Relaxed structures from a DFT study of the reaction Ru(CH2CHCHCH2)(PhEt)* + O* → Ru(CH2CHCHCH2)* + cyclo[C(CH2CH3)CH(O)CHCHCHCH]* on Ru(10-15) precovered with 5.9 O per nm²

They can include metastable forms and reference structures, such as a clean host or a free molecule. Learned potentials proposed many of the starting structures, and made any amorphous part.

A slab (O10Ru100), relaxed in rev-vdW-DF2 with the first 50 atoms held:
110
Lattice="14.2115 0 0 -6.4626 11.9131 0 0 0 25" pbc="T T F"
Ru 7.378 0.919 6
Ru 6.086 3.301 6
Ru 4.793 5.684 6
Ru 3.501 8.067 6
Ru 2.208 10.449 6
Ru 0.273 0.148 6.134
Ru -1.02 2.53 6.134
Ru -2.312 4.913 6.134
Ru -3.605 7.296 6.134
Ru -4.897 9.678 6.134
Ru 4.793 1.058 6.803
Ru 3.501 3.441 6.803
Ru 2.208 5.824 6.803
Ru 0.916 8.206 6.803
Ru -0.377 10.589 6.803
Ru 11.899 0.287 6.937
Ru 10.607 2.67 6.937
Ru 9.314 5.053 6.937
Ru 8.022 7.435 6.937
Ru 6.729 9.818 6.937
Ru 2.208 1.198 7.607
Ru 0.916 3.581 7.607
Ru -0.377 5.963 7.607
Ru -1.669 8.346 7.607
Ru -2.962 10.729 7.607
Ru 9.314 0.427 7.741
Ru 8.022 2.81 7.741
Ru 6.729 5.192 7.741
Ru 5.437 7.575 7.741
Ru 4.144 9.957 7.741
Ru -0.377 1.338 8.411
Ru -1.669 3.72 8.411
Ru -2.962 6.103 8.411
Ru -4.254 8.485 8.411
Ru -5.547 10.868 8.411
Ru 6.729 0.567 8.544
Ru 5.437 2.949 8.544
Ru 4.144 5.332 8.544
Ru 2.852 7.714 8.544
Ru 1.559 10.097 8.544
Ru 11.25 1.477 9.214
Ru 9.957 3.86 9.214
Ru 8.665 6.242 9.214
Ru 7.372 8.625 9.214
Ru 6.08 11.008 9.214
Ru 4.144 0.706 9.348
Ru 2.852 3.089 9.348
Ru 1.559 5.471 9.348
Ru 0.267 7.854 9.348
Ru -1.026 10.237 9.348
Ru 8.683 1.62 10.017
Ru 7.374 4.004 10.003
Ru 6.097 6.405 10.014
Ru 4.783 8.764 9.968
Ru 3.521 11.148 10.016
Ru 1.543 0.836 10.125
Ru 0.278 3.224 10.143
Ru -1.024 5.632 10.129
Ru -2.333 7.995 10.097
Ru -3.612 10.387 10.166
Ru 6.059 1.766 10.812
Ru 4.771 4.113 10.806
Ru 3.484 6.53 10.81
Ru 2.202 8.903 10.812
Ru 0.87 11.265 10.847
Ru 13.176 0.968 10.923
Ru 11.875 3.365 10.897
Ru 10.596 5.75 10.924
Ru 9.284 8.131 10.913
Ru 8.027 10.52 10.914
Ru 2.156 4.27 11.597
Ru 0.943 6.64 11.634
Ru -1.669 11.431 11.595
Ru 10.569 1.107 11.748
Ru 3.514 1.912 11.666
Ru 9.267 3.492 11.745
Ru 7.973 5.881 11.736
Ru -0.385 9.06 11.652
Ru 6.738 8.246 11.764
Ru 5.422 10.679 11.77
Ru -0.444 4.472 12.376
Ru 5.479 5.967 12.44
Ru -3.047 9.155 12.381
Ru 8.021 1.258 12.459
Ru 0.828 2.093 12.464
Ru 6.696 3.666 12.48
Ru -1.718 6.679 12.458
Ru 2.811 10.878 12.46
Ru -4.221 11.494 12.478
Ru 4.08 8.369 12.604
Ru 12.499 2.156 13.089
Ru 11.3 4.553 13.065
Ru 9.796 6.933 13.088
Ru 8.731 9.282 13.13
O 5.773 9.297 13.196
Ru 7.37 11.748 13.188
O 2.529 1.393 13.308
Ru 5.521 1.535 13.316
Ru 4.242 3.819 13.309
Ru 2.867 6.28 13.313
O -1.449 8.484 13.282
Ru 1.691 8.519 13.315
Ru 0.375 10.977 13.393
O -1.325 5.369 14.001
O -5.266 10.941 14.149
O -0.193 1.606 14.178
O 3.297 7.911 14.422
O 5.981 0.323 14.616
O 3.377 4.856 14.557
O 0.92 9.655 14.63
